Calculated properties

1. dried amorphous SiO2, with strained, exposed Si and 1.4 free OH per nm², surface Si atom (bonded to 3 O, and to Br of the adsorbate; 1.1 Å below the adsorbate-free surface's top heavy atom) beside reacted HfBr4 (split into Br3Hf (on O and Si) and Br (on Si)), coverage 0.69 per nm²: r2SCAN on r2SCAN+rVV10 geometries (remark: one small patch, and a learned potential made the glass; the surface is metastable, as it has a lower form; other products may be lower) atoms-in-molecules (AIM) charge on Si in the ground state 3.11 e, Bader charge on core-ionised Si, counting the hole's positive charge 2.98 e
2. clean Si(100)-p(2×2) with buckled dimers, surface Si atom (bonded to 3 Si, and to Br of the adsorbate; 0.2 Å below the adsorbate-free surface's top heavy atom) beside reacted TiBr4 (split into Br3Ti (on Si) and Br (on Si)), surface concentration Γ = 0.85 nm⁻²: r2SCAN on r2SCAN+rVV10 geometries (remark: other products may be lower) atoms-in-molecules (AIM) charge on Si in the ground state 0.53 e, Bader charge on core-ionised Si, counting the hole's positive charge -0.65 e
3. beta-Si₃N₄ (0001) (clean surface), Si atom (bonded to 3 C and Cl) of intact adsorbed SiMe3Cl, surface concentration Γ = 0.67 nm⁻²: r2SCAN on r2SCAN+rVV10 geometries (remark: the surface is metastable, as it has a lower form; at best metastable, as a reacted form is lower) atoms-in-molecules (AIM) charge on Si in the ground state 2.76 e, Bader charge on core-ionised Si, counting the hole's positive charge 1.74 e, Bader electrons gained by the adsorbate upon core-hole creation (overestimates the charge transfer) 0.20
4. 4H-silicon carbide, Si interstitial (Siᵢ), 4H polytype, charge +2, atom: Si with 3 C at 1.86 Å and 6 Si at 2.30 to 2.36 Å, part of the defect: DFT-r2SCAN QTAIM atomic charge of Si in the ground state 1.63 e
5. bare NiSi(010), in the setting Pnma, whose b is the shortest axis, surface Si atom (bonded to H, 4 Ni and Si; 0.1 Å above the adsorbate-free surface's top heavy atom) beside reacted trisilylamine (split into H7NSi3 (on Ni and Si), H (on Si) and H (on Ni)), coverage 0.89 per nm²: r2SCAN on r2SCAN+rVV10 geometries (remark: the thin slab distorts; the surface is metastable, as it has a lower form; other products may be lower) atoms-in-molecules (AIM) charge on Si in the ground state 0.96 e, Bader charge on core-ionised Si, counting the hole's positive charge 0.04 e